First-principles data

orthorhombic Zn10PdNi (space group Imm2), +0.75% uniaxial strain along [010] / r²SCAN / lattice parameter a 8.124 Å / cell length b 8.581 Å / c-axis length 4.654 Å / density 8.383 g/cc / average distance from each atom to its closest neighbor 2.609 Å / smallest first-neighbour distance of zinc 2.599 Å